First-principles data

We ran HSE06 on the Cs2Zn2STe2(110) surface in C2/m (film thickness 4.1 Å) and found that its calculated smallest direct gap is 3.380 eV.
We ran HISS on the AuGaSe2(101) surface in I-42m (film thickness 15.4 Å) and found that its calculated smallest direct gap is 2.681 eV.